{"formula": "hexagonal TaSiC2(10-10) slab", "sg": "P63mc, No. 186", "case": "slab thickness = 8.3 Å", "xc": "DFT-PBEsol", "mean nearest-neighbor separation [Å]": 1.923, "film thickness measured between the outermost atomic centers [Å]": 7.015, "minimum interatomic distance [Å]": 1.840}
{"formula": "WC-type niobium(III) nitride(11-20) slab", "case": "slab thickness = 7.3 Å", "xc": "DFT-PBEsol", "mean nearest-neighbor separation [Å]": 2.130, "film thickness measured between the outermost atomic centers [Å]": 5.682, "minimum interatomic distance [Å]": 2.042}
{"formula": "hexagonal tungsten dinitride (WN2)", "sg": "P-6m2, No. 187", "case": "(11-20) facet, slab thickness = 5.8 Å", "xc": "DFT (r2SCAN)", "mean nearest-neighbor separation [Å]": 1.583, "film thickness measured between the outermost atomic centers [Å]": 4.311, "minimum interatomic distance [Å]": 1.340}
{"formula": "tantalum disilicide (TaSi2)", "case": "(0001) surface slab, ~11 Å thick, outermost Ta replaced by Mo", "xc": "DFT-PBE", "mean nearest-neighbor separation [Å]": 2.538, "vertical height h between the lowest and highest atoms [Å]": 8.895, "first-neighbor distance from a substitutional site to the film's host atoms [Å]": 2.446}
{"formula": "orthorhombic MoPt2(001) slab", "sg": "Immm, No. 71", "case": "slab thickness = 16.5 Å", "xc": "DFT-PBEsol", "mean nearest-neighbor separation [Å]": 2.696, "film thickness measured between the outermost atomic centers [Å]": 14.95, "minimum interatomic distance [Å]": 2.667}
{"formula": "2H-WSSe", "sg": "P63mc, No. 186", "case": "2D sheet, 1L", "xc": "r²SCAN+D3(BJ)", "mean nearest-neighbor separation [Å]": 2.451, "vertical height h between the lowest and highest atoms [Å]": 3.228, "a [Å]": 3.236}
{"formula": "ZnGa2S4", "sg": "I-42m", "case": "(101) surface, 14.0 Å film", "xc": "DFT (r2SCAN)", "mean nearest-neighbor separation [Å]": 2.247, "film thickness measured between the outermost atomic centers [Å]": 13.16, "minimum interatomic distance [Å]": 2.139}
{"formula": "rhombohedral TiAl4(11-20) slab", "sg": "R-3m, No. 166", "case": "slab thickness = 4.4 Å", "xc": "DFT-PBE", "mean nearest-neighbor separation [Å]": 2.735, "film thickness measured between the outermost atomic centers [Å]": 2.911, "minimum interatomic distance [Å]": 2.639}
{"formula": "orthorhombic TiTaSi4(110) slab", "sg": "F222, No. 22", "case": "slab thickness = 8.3 Å", "xc": "DFT-PBEsol", "mean nearest-neighbor separation [Å]": 2.507, "film thickness measured between the outermost atomic centers [Å]": 7.233, "minimum interatomic distance [Å]": 2.472}
{"formula": "h-magnesium monoxide(0001) slab", "sg": "P63/mmc, No. 194", "case": "slab thickness = 12.7 Å", "xc": "DFT-PBE", "mean nearest-neighbor separation [Å]": 2.034, "film thickness measured between the outermost atomic centers [Å]": 10.66, "minimum interatomic distance [Å]": 2.034}
{"formula": "rhombohedral Ge5SSe2Te2(11-20) slab", "sg": "R3m, No. 160", "case": "slab thickness = 4.0 Å", "xc": "DFT-PBEsol", "mean nearest-neighbor separation [Å]": 2.570, "film thickness measured between the outermost atomic centers [Å]": 2.444, "minimum interatomic distance [Å]": 2.408}
{"formula": "alpha-germanium(II) selenide", "case": "2D sheet, 3 layers thick", "xc": "rev-vdW-DF2", "mean nearest-neighbor separation [Å]": 2.565, "vertical height h between the lowest and highest atoms [Å]": 13.68, "average interlayer spacing [Å]": 5.544}
{"formula": "wurtzite ZnSe", "sg": "P63mc", "case": "(10-10) surface, 7.0 Å film", "xc": "DFT-PBE", "mean nearest-neighbor separation [Å]": 2.403, "film thickness measured between the outermost atomic centers [Å]": 5.110, "minimum interatomic distance [Å]": 2.359}
{"formula": "WMoGe2Si2", "sg": "Amm2", "case": "(010) surface, 4.6 Å film", "xc": "DFT-PBE", "mean nearest-neighbor separation [Å]": 2.550, "film thickness measured between the outermost atomic centers [Å]": 3.101, "minimum interatomic distance [Å]": 2.485}
{"formula": "orthorhombic IrPtGe2(100) slab", "sg": "Pmn21, No. 31", "case": "slab thickness = 5.5 Å", "xc": "DFT (LDA)", "mean nearest-neighbor separation [Å]": 2.425, "film thickness measured between the outermost atomic centers [Å]": 3.646, "minimum interatomic distance [Å]": 2.401}
{"formula": "hexagonal HfMnGe(10-10) slab", "sg": "P-62m, No. 189", "case": "slab thickness = 22.6 Å", "xc": "DFT-PBEsol", "mean nearest-neighbor separation [Å]": 2.547, "film thickness measured between the outermost atomic centers [Å]": 21.19, "minimum interatomic distance [Å]": 2.399}
{"formula": "dimagnesium stannide (Mg2Sn)", "case": "(111) surface slab, ~12 Å thick, outermost Mg replaced by In", "xc": "DFT-PBE", "mean nearest-neighbor separation [Å]": 2.974, "vertical height h between the lowest and highest atoms [Å]": 10.38, "first-neighbor distance from a substitutional site to the film's host atoms [Å]": 3.020}
{"formula": "rhombohedral metallic silver (Ag)", "sg": "R-3m, No. 166", "case": "(10-11) facet, slab thickness = 12.3 Å", "xc": "DFT-PBEsol", "mean nearest-neighbor separation [Å]": 2.830, "film thickness measured between the outermost atomic centers [Å]": 10.71, "minimum interatomic distance [Å]": 2.788}
{"formula": "rhombohedral elemental bismuth(10-11) slab", "sg": "R-3m, No. 166", "case": "slab thickness = 15.1 Å", "xc": "DFT-PBE", "mean nearest-neighbor separation [Å]": 3.115, "film thickness measured between the outermost atomic centers [Å]": 13.36, "minimum interatomic distance [Å]": 3.112}
{"formula": "orthorhombic ditantalum boride (Ta2B)", "sg": "Pbcn, No. 60", "case": "(001) facet, slab thickness = 8.4 Å", "xc": "DFT-PBEsol", "mean nearest-neighbor separation [Å]": 2.211, "film thickness measured between the outermost atomic centers [Å]": 6.655, "minimum interatomic distance [Å]": 2.200}
{"formula": "rhombohedral gallium monosulfide (GaS)", "sg": "R3m, No. 160", "case": "2D sheet, 2 layers thick", "xc": "PBE+D3(BJ)", "mean nearest-neighbor separation [Å]": 2.342, "vertical height h between the lowest and highest atoms [Å]": 12.34, "average interlayer spacing [Å]": 7.698}
{"formula": "Hf2ZrSe2S3Te", "case": "2D sheet", "xc": "DFT-PBE", "mean nearest-neighbor separation [Å]": 2.613, "vertical height h between the lowest and highest atoms [Å]": 3.474, "a [Å]": 3.755, "cell parameter along the b axis [Å]": 19.46, "mean nearest-neighbour (NN) distance of sulfur for a coordination number of 3 [Å]": 2.551, "mean nearest-neighbour (NN) distance of selenium for a coordination number of 3 [Å]": 2.699}
{"formula": "δ′-LiAl3(111) slab", "case": "slab thickness = 7.0 Å", "xc": "DFT-PBE", "mean nearest-neighbor separation [Å]": 2.841, "film thickness measured between the outermost atomic centers [Å]": 5.082, "minimum interatomic distance [Å]": 2.835}
{"formula": "cubic ReSTe(001) slab", "sg": "F-43m, No. 216", "case": "slab thickness = 5.0 Å", "xc": "DFT-PBEsol", "mean nearest-neighbor separation [Å]": 2.440, "film thickness measured between the outermost atomic centers [Å]": 3.314, "minimum interatomic distance [Å]": 2.293}
{"formula": "rhombohedral GeSiC2(11-20) slab", "sg": "R3m, No. 160", "case": "slab thickness = 4.7 Å", "xc": "DFT-PBEsol", "mean nearest-neighbor separation [Å]": 1.669, "film thickness measured between the outermost atomic centers [Å]": 3.844, "minimum interatomic distance [Å]": 1.342}
{"formula": "tetragonal hafnium titanate (HfTiO4)", "sg": "P-421m, No. 113", "case": "(100) facet, slab thickness = 4.8 Å", "xc": "DFT-PBE", "mean nearest-neighbor separation [Å]": 1.866, "film thickness measured between the outermost atomic centers [Å]": 4.299, "minimum interatomic distance [Å]": 1.827}
{"formula": "monoclinic In2GaAl2As5(010) slab", "sg": "Cm, No. 8", "case": "slab thickness = 8.3 Å", "xc": "DFT-PBEsol", "mean nearest-neighbor separation [Å]": 2.479, "film thickness measured between the outermost atomic centers [Å]": 6.923, "minimum interatomic distance [Å]": 2.421}
{"formula": "orthorhombic YNiC2(010) slab", "sg": "Amm2, No. 38", "case": "slab thickness = 6.7 Å", "xc": "DFT (r2SCAN)", "mean nearest-neighbor separation [Å]": 1.794, "film thickness measured between the outermost atomic centers [Å]": 5.687, "minimum interatomic distance [Å]": 1.327}
{"formula": "CsCl-type TiCo(110) slab", "case": "slab thickness = 8.4 Å", "xc": "DFT-PBE", "mean nearest-neighbor separation [Å]": 2.481, "film thickness measured between the outermost atomic centers [Å]": 6.410, "minimum interatomic distance [Å]": 2.380}
{"formula": "SrPbCl4", "case": "(11-20) surface slab, approx. thickness: 8 Å, orientation: {110} (parent cubic basis), substitution: Ge for outermost Pb", "xc": "DFT-PBE", "mean nearest-neighbor separation [Å]": 2.860, "vertical height h between the lowest and highest atoms [Å]": 4.859, "first-neighbor distance from a substitutional site to the film's host atoms [Å]": 2.593}
{"formula": "orthorhombic chromous iodide", "case": "2D sheet, 2 layers thick", "xc": "PBE+D3(BJ)", "mean nearest-neighbor separation [Å]": 2.741, "vertical height h between the lowest and highest atoms [Å]": 9.928, "average interlayer spacing [Å]": 6.632}
{"formula": "orthorhombic CoSbO4(110) slab", "sg": "Imma, No. 74", "case": "slab thickness = 4.2 Å", "xc": "DFT-PBEsol", "mean nearest-neighbor separation [Å]": 1.864, "film thickness measured between the outermost atomic centers [Å]": 2.391, "minimum interatomic distance [Å]": 1.814}